First-principles data

crystal  system  theory  remark  ΔBE(Al 2p3/2) vs. the substrate peak [eV]  initial-state part of BE(Al 2p3/2) − BE(substrate Al 2p3/2) [eV]  relaxation contribution to the Al 2p3/2 chemical shift with respect to the substrate peak [eV]
clean (0001) face of Al2O3 in the alpha phase  surface Al atom (bonded to 5 O; 1.5 Å below the adsorbate-free surface's top heavy atom) beside reacted BCl3 (split into BCl2 (on Al and O) and Cl (on Al)), coverage 0.73 per nm²  r²SCAN ΔSCF on r²SCAN+rVV10 geometries  its lab check passed, but had no case like this; other products may be lower  0.29  0.14  0.15